When the aqueous conversion of [Sr(C2O4)(OH)(H2O)5]⁻ (dodecahedral, singlet, ligand bound by 2 carboxyl O) to [Sr(C2O4)(OH)(H2O)6]⁻ (dodecahedral, singlet, ligand bound by 1 carboxyl O) (balanced by liquid water; ligand, in any protonation state: oxalate) is calculated with ωB97M-V/SMD//B3LYP-D4 with 12 explicit outer waters and a learned potential's vibrations (remark: not checked against measurements; unsure by about 10 kJ/mol), the standard Gibbs energy change at 25 °C is 2.0 kJ/mol. When an O atom (neighbours Ga at 1.82 Å (which has 4 O), Ga at 1.84 Å (4 O), In at 2.24 Å (6 O); 1.98 Å from the defect) at an O vacancy (charge +2; the missing O was bonded to 1 In and 2 Ga; nearest metals Ga at 2.2 Å, Ga at 2.3 Å, In at 2.5 Å, Ga at 2.8 Å and Ga at 3.6 Å) in amorphous In-Ga oxide (In:Ga = 1:1) is calculated with LAK on r2SCAN geometries (remark: such values missed their lab check; a learned potential made the glass; the sign means little, as η is near 1), the electric quadrupole coupling constant C_Q of the O-17 nucleus is 4.51 MHz and the η (EFG) is 0.95. When the recoil ejection of Si from the surface of adsorbate-free Si<sub>0.5</sub>Ge<sub>0.5</sub>(100) with p(2×2) dimer buckling (kick along the outward normal to the Si atom, which has 3 Si-Ge and 1 Si-Si bonds to the surface and lies 1.55 Å below the highest atom, 1.22 nm² cell at 0 K, one trajectory after a recoil of 9.686 eV) is calculated with r2SCAN molecular dynamics, the highest force resisting the escape of Si from the surface is 3.80 eV/Å, the outward z-displacement of Si at max. force is 0.80 Å, the emission angle with respect to the normal at the moment the silicon escapes the surface is 42 °, the kinetic energy of Si parallel to the surface at the moment of escape is 0.40 eV, the kinetic energy in the slab upon escape of the silicon atom is 0.63 eV and the largest slab-atom displacement at the moment the ejected Si comes clear is 1.02 Å. When an O atom (bonded to 2 In and 2 Zn; 2.53 Å from the defect) at an O vacancy holding one H (charge -1; as H on metal; the missing O was bonded to 3 In and 1 Zn; nearest metals In at 2.0 Å, In at 2.0 Å, Zn at 2.3 Å, In at 2.7 Å and Zn at 3.2 Å) in amorphous In-Ga-Zn oxide (In:Ga:Zn = 4:2:3) is calculated with HSE06 on r2SCAN geometries (remark: such values missed their lab check; a learned potential made the glass; it may ionize in a larger cell; metals trap two of the electrons, and in HSE06 such forms are almost never as stable as charge +1), the electric quadrupole coupling constant C_Q of the O-17 nucleus is -3.81 MHz. We ran TASK on interstitial O near the interface of amorphous HfO2 on monolayer MoS2 (0.4 Å into the monolayer MoS2 from interface 1, bonded to 3 Hf at charge +1, bonded to 3 Hf at charge -2) (remark: one site in one model; one charge is only metastable; includes a wider rearrangement of the stack; the defect moves or rebonds away from this site; not converged with the cell's size; its depth differs with its charge; the same calculation in HSE06 missed its lab check) and found that its +1/0 transition energy above the valence-band top of single-layer MoS<sub>2</sub> is -1.16 eV and its 0/-1 transition energy above the valence-band top of single-layer MoS<sub>2</sub> is 2.80 eV. We ran r2SCAN meta-GGA on substitutional Al on an Si site at the coincidence interface between Pnma NiSi(010) and Ta-terminated WC-type TaN(0001) (substitutional at the Si site under greatest compression, 1.42 nm² per solute, 5:19 supercell matching, rotation 7.4°, in-plane strain in TaN of 3.5% and -3%) (remark: not checked against measurements; an idealized interface, with no sites tried inside the TaN) and found that its energy change on moving the solute from a substitutional site in bulk NiSi to the segregation site is 0.61 eV. We ran optB88-vdW//rev-vdW-DF2 on CH<sub>3</sub>CHOH on the (111) surface of iridium precovered with 2.9 PF<sub>3</sub> species per nm² (in-plane cell area 1.03 nm²) (remark: the same calculation in rev-vdW-DF2 missed its lab check on clean surfaces) and found that its E<sub>f</sub> [CH<sub>4</sub>(g)/H<sub>2</sub>O(g)/H<sub>2</sub>(g) reference] is 0.96 eV and its adsorption energy penalty vs. the clean surface (positive = weaker binding) is -0.15 eV. When Zn on the In site next to N on the O site (ZnIn–NO) in bixbyite diindium trioxide (charge +1, spin 1/2, on the In site with 6 O at a mean 2.19 Å, about C1 symmetry, nucleus: N with 1 O at 1.37 Å and 2 In at 2.27 to 2.29 Å, part of the defect and with the most spin) is calculated with HSE06 hybrid DFT, the smallest-magnitude principal value of the ¹⁴N hyperfine tensor is -1.89 MHz, the ¹⁴N HFC principal value A<sub>ii</sub> (second largest in magnitude) is -5.72 MHz, the ¹⁴N HFC tensor principal value of greatest magnitude is 99.6 MHz and the core polarisation term of the ¹⁴N isotropic HFCC is -35.1 MHz. We ran PBE0-D3(BJ)//ωB97X-D3(BJ) on the gas-phase dissociative ionization e⁻ + Cr(CO)4(NMe3) → Cr(CO)3(NMe3) + CO⁺ + 2 e⁻ (remark: not checked against measurements) and found that its thermochemical reaction threshold ΔE(0 K) is 15.50 eV. When the homogeneous gas-phase protolytic reaction between SiH<sub>2</sub>I<sub>2</sub> and CH<sub>3</sub>C(O)OH producing SiHI<sub>2</sub>OC(CH<sub>3</sub>)(O) and H<sub>2</sub> is calculated with transition-state theory with Eckart tunneling on CCSD(T)//ωB97X-D3(BJ) (remark: the same calculation in ωB97M-V missed its lab check on rates; its basis overbinds saddles with such heavy atoms, so the barrier is probably too low), the log10(k<sub>∞</sub>/cm³ molecule⁻¹ s⁻¹) at 100 °C is -26.4, the log10(k<sub>∞</sub>/cm³ molecule⁻¹ s⁻¹) at 200 °C is -24.1, the log10(k<sub>∞</sub>/cm³ molecule⁻¹ s⁻¹) at 300 °C is -22.6 and the log10(k<sub>∞</sub>/cm³ molecule⁻¹ s⁻¹) at 400 °C is -21.5. We ran r2SCAN on r2SCAN+rVV10 geometries on a surface W atom (bonded to 10 W, and to O and C of the adsorbate; 0.1 Å above the adsorbate-free surface's top heavy atom; one of 3 alike) beside the adsorbed product of the step Ni(CO)4 → Ni(CO)3* + CO* on clean W(110) (adsorbed at an areal density of 0.88/nm²) (remark: the product may have lower forms) and found that its net Bader charge of the tungsten atom in the ground state is 0.35 e, its Bader charge of W with the core hole (hole charge included) is -0.22 e and its spread of initial-state W 4f7/2 binding-energy shifts over like sites (maximum minus minimum) is 0.19 eV. When a Si dangling bond (backed by two O and one Si) near the interface of SiO2 on Si(111) (1.4 Å into the amorphous SiO2 from interface 1, total charge 0, reaction: Si-H + HF → Si-F + H2) is calculated with HISS (remark: one path at one site in one model; an end point may not be fully relaxed; the products have a lower arrangement; not checked against measurements), the reverse energy barrier is 2.10 eV and the reaction energy ΔE<sub>r</sub> (E<sub>FS</sub> − E<sub>IS</sub>) is -0.93 eV. When the reaction N2H4* → 2 NH2* on Ru(10-15) precovered with 1.2 dmpd per nm² (1.69 nm² cell, dmpd: 2,4-dimethylpentadienyl) is calculated with rev-vdW-DF2 (remark: not checked against measurements), the reaction energy at infinite separation of the adsorbed species is -2.43 eV. We ran PBEsol on HSE06 geometries on a Si vacancy with added 2 H (charge -1; spin moment 1 μB; 2.5 Å into the Si0.75Ge0.25 from the Si0.75Ge0.25/SiO2 interface at the channel's upper face; nearest its centre are H at 0.9 Å, H at 0.9 Å and Si at 2.3 Å) in a stack of HfO<sub>2</sub>/SiO<sub>2</sub>/strained-Si<sub>0.75</sub>Ge<sub>0.25</sub>(001) stack (Si in-plane lattice parameter) (remark: atoms' shifts narrowly missed their lab check; one small model of the interface; the alloy is an ordered stand-in) and found that its initial-state Ge 2p binding energy shift due to the defect, for a single atom 4.2 Å from the defect centre is -0.32 eV, its initial-state Si 2p binding energy shift due to the defect, for a single atom 4.3 Å from the defect centre is -0.36 eV, its initial-state Ge 2p binding energy shift due to the defect, for a single atom 4.3 Å from the defect centre is -0.19 eV and its mean initial-state Si 2p core-electron binding energy shift (ΔCEBE) induced by the defect on 2 atoms lying 4.4 Å from its centre is -0.35 eV. When a single Cr adatom on Hf(0001) is calculated with DFT (PBEsol) (remark: the same calculation in r2SCAN+rVV10 missed its lab check on metal adatoms), the ΔE<sub>ads</sub> from the free atom (negative = exothermic) is -3.209 eV. We ran binary-encounter-Bethe (BEB) theory on G0W0 levels//ωB97X-D3(BJ) on gaseous HfCpH2 (name: (cyclopentadienyl)dihydridohafnium) (remark: not checked against measurements) and found that its total electron-impact ionization cross section at 50 eV is 17.6 Å², its total electron-impact ionization cross section at 70 eV is 18.1 Å², its total electron-impact ionization cross section at 100 eV is 17.2 Å², its total electron-impact ionization cross section at 200 eV is 13.3 Å², its total electron-impact ionization cross section at 500 eV is 7.67 Å² and its total electron-impact ionization cross section at 1000 eV is 4.62 Å². When the reaction MoOCl4* → MoOCl3* + Cl* on Si-terminated Mo3Si(110) precovered with 17.7 Mo per nm² (1.35 nm² cell) is calculated with harmonic transition-state theory on rev-vdW-DF2 (remark: this method missed its lab check on clean surfaces' barriers; an adsorbed state may be short-lived; it may split as it lands; may be too fast, as any rise to the separated fragments isn't counted), the 200 °C forward rate constant, log10(k/s⁻¹) is 9.9, the 300 °C forward rate constant, log10(k/s⁻¹) is 10.3 and the 400 °C forward rate constant, log10(k/s⁻¹) is 10.7. When a Ga atom (with a share of the trapped electrons; neighbours O at 1.83, 1.88 and 1.90 Å; nearest metal In at 2.95 Å; 2.68 Å from the defect) at an O vacancy holding one H (charge -1; as H on metal; the missing O was bonded to 4 In; nearest metals In at 2.1 Å, In at 2.2 Å, In at 2.3 Å, In at 2.4 Å and Ga at 2.7 Å) in amorphous In-Ga oxide (In:Ga = 2:1) is calculated with HSE06 on r2SCAN geometries (remark: such values missed their lab check; a learned potential made the glass; it may ionize in a larger cell; metals trap two of the electrons, and in HSE06 such forms are almost never as stable as charge +1), the C_Q (e²qQ/h) of ⁷¹Ga is 18.3 MHz and the η (EFG) is 0.10. When a substitutional fluorine impurity (F_O) in an amorphous oxide of In and Zn in the atomic ratio 2:1 (on a host O site, original nearest neighbours Zn (1.96 Å), Zn (2.04 Å), In (2.13 Å) and In (2.20 Å)) is calculated with HSE06 hybrid DFT (remark: a learned potential made the glass; not checked against measurements; one site in one model), the Fermi level, counted upwards from the conduction band minimum, at which the ion takes two electrons and parts into a neutral O vacancy and a distant ion (charge +1) is 0.82 eV. We ran ωB97M-V/SMD//B3LYP-D4 on the aqueous cleavage of the Ge-Si bond of Ge(OH)-Si at a corner of a ten-atom cage cut from silicon and capped with H, as on a (111) face, with Si elsewhere (a cluster model of SiGe) by HF2⁻ (with 3 extra water molecules treated explicitly, 1 mol L⁻¹ etchant, direct pathway involving no adduct) (remark: this method missed its lab check; a lower path may exist; ωB97M-V's barriers for Ge and SiGe are far above those from measured etch rates) and found that its gas-phase electronic term ΔE‡_gas of the Gibbs energy of activation at 25 °C is 26.1 kJ/mol, its ΔΔG‡_solv (continuum model, 25 °C) is 78.0 kJ/mol, its ZPE correction to the activation free energy at 25 °C is -10.8 kJ/mol, its thermal enthalpy term ΔH‡_therm of the Gibbs energy of activation at 25 °C is 3.0 kJ/mol and its entropic component of the activation free energy (−TΔS, 25 °C) is 48.8 kJ/mol. We ran B3LYP-D4/C-PCM on the third intermediate in the aqueous cleavage of the Si-O bond of Si(NH2)3-OSiH3 (a cluster model of silicon oxynitride) by H2PO4⁻ (3 further explicit waters, etchant at 1 mol/L, associative path; at this point: adduct) and found that its Si–O distance to the leaving group is 1.633 Å. When the δ-Ni<sub>2</sub>Si(100) slab in which one Si atom 3.1 Å below the Ni-terminated surface is replaced by H (b < a < c, H at the edge of the vacancy, including the vacancy formation energy) is calculated with r2SCAN+rVV10 on rescaled rev-vdW-DF2 geometries (remark: the same calculation in rev-vdW-DF2 missed its lab check on pure metals; the clean slab may be magnetic), the substitution energy E<sub>sub</sub>, H on Si site, μ_H = ½ μ(H<sub>2</sub>, gas), μ_Si = μ(bulk Si) is 2.42 eV. When a freestanding (100)-oriented film of rocksalt MgO (Fm-3m, 7 cation layers thick) (3×3 cell, bare, 1 Ba_Mg per 79 Å² cell, dopants in the middle layers) is calculated with r2SCAN+rVV10 (remark: not checked against measurements), the avg. effective CN of Ba is 6.0, the avg. bond length (Ba) is 2.369 Å, the mean QTAIM charge of Ba is 1.33 e and the mean change in the vectors of bonds distant from the dopant sites is 0.02 Å. When the recoil ejection of F from the surface of H-terminated Si(110) (one H per surface Si) after addition of 0.8 HF per nm² (single trajectory, topmost F bonded to 1 surface Si atom and given 7.243 eV of kinetic energy along the outward normal, 1.25 nm² supercell, T = 0 K) is calculated with r2SCAN molecular dynamics, the local moment μ_F (within atomic spheres, t = 6.53 fs) is 0.00 μ_B, the local moment μ_F (within atomic spheres, t = 14.21 fs) is 0.00 μ_B, the local moment μ_F (within atomic spheres, t = 23.13 fs) is 0.00 μ_B, the local moment μ_F (within atomic spheres, t = 33.63 fs) is 0.41 μ_B, the local moment μ_F (within atomic spheres, t = 45.63 fs) is 0.49 μ_B and the local moment μ_F (within atomic spheres, t = 60.63 fs) is 0.54 μ_B. When an O atom (bonded to 1 In, 1 Ga and 1 Zn; 3.72 Å from the defect) at interstitial H (charge +1; as a hydroxyl; nearest metals Zn at 2.4 Å, Zn at 2.4 Å, Zn at 2.5 Å, In at 2.7 Å and Zn at 2.8 Å) in In-Ga-Zn oxide (amorphous, 1:1:2 metal atomic ratio) is calculated with HSE06 on r2SCAN geometries (remark: such values missed their lab check; a learned potential made the glass; includes a lasting rearrangement of the glass), the electric quadrupole coupling constant C_Q of the O-17 nucleus is 5.14 MHz. When the ligand transfer F* + AlCl(CH3)2 → Cl* + AlF(CH3)2, which hands Cl to a top La atom (originally bonded to 9 F; already with 1 Cl in place of as many F) on (0001)-oriented LaF<sub>3</sub> surface (surface area of 1.33 nm² per cell) is calculated with RPBE//r2SCAN+rVV10 (remark: not checked against measurements; other bonds change too; the ligand ends on another atom), the energy of the separated products relative to the separated reactants is -0.13 eV. We ran r2SCAN+rVV10 on ZrO<sub>2</sub>:(Si,Ce) in the polar Pca2₁ phase, on 3.12% and 3.12% of cation sites respectively (zero stress, single Zr<sub>30</sub>SiCeO<sub>64</sub> SQS cell, homogeneous polarization switching with polar and spacer layers interchanged) and found that its transition-state volume per cation is 34.18 Å3 and its computed band gap E<sub>g</sub> (at the transition state) is 2.46 eV. We ran harmonic transition-state theory on rev-vdW-DF2 on the reaction HfH(NH2)CpCl* → Hf(NH2)CpCl* + H* on Hf/N-terminated HfN(100) (remark: this method missed its lab check on barriers) and found that its 200 °C forward rate constant, log10(k/s⁻¹) is 3.7, its 300 °C forward rate constant, log10(k/s⁻¹) is 5.5, its 400 °C forward rate constant, log10(k/s⁻¹) is 6.7 and its lg(k<sub>rev</sub>/s⁻¹) at 300 °C, site-normalised, unit coverages is 10.9. When the aqueous oxidation of the Si-H bond of SiH2(NH2)-H (a cluster model of hydrogen-rich nitride or polysilazane) by peracetic acid (stepwise oxidative pathway, 1 M etchant, 3 added explicit waters) is calculated with r2SCAN-D4/SMD//B3LYP-D4 (remark: this method missed its lab check; probably overstates the barrier, as another protonated group would leave first), the free energy of activation ΔG<sub>act</sub> (25 °C, max. rise from reactants or any prior minimum) is 44.1 kJ/mol and the log10 of the Eyring rate constant per bond (s⁻¹) at 25 °C and 1 M etchant is 5.1. When Sc-substituted perovskite SrZrO<sub>3</sub> (1 Sc_Zr + 1 H_i per 8 f.u.) (lowest-energy configuration found, zero stress, space group P1, pseudocubic axes with a ≤ b ≤ c) is calculated with DFT (PBEsol) (remark: not checked against measurements; the cell is polar, so this may be a frozen ferroelectric's response; includes local shifts around the defects), the ionic polarisation using formal charges is 2.1 μC/cm². We ran DD-PBE0 on HSE06 geometries on interstitial Rh in wurtzite GaN in P63mc (charge 0, spin 1/2, about C1 symmetry) and found that its integrated spin density summed over all Ga sites is 0.03 electrons, its integrated spin density summed over all N sites is 0.39 electrons and its integrated spin density summed over all Rh sites is 0.58 electrons. When an O atom (bonded to 4 In; 2.93 Å from the defect) at interstitial H (charge -1; as H on metal; nearest metals Zn at 1.9 Å, In at 1.9 Å, In at 2.1 Å, In at 3.1 Å and In at 3.2 Å) in amorphous In-Ga-Zn oxide (In:Ga:Zn = 3:1:1) is calculated with LAK on r2SCAN geometries (remark: such values missed their lab check; a learned potential made the glass; usually not the lowest form at this charge; includes a lasting rearrangement of the glass), the electric quadrupole coupling constant C_Q of the O-17 nucleus is 2.07 MHz.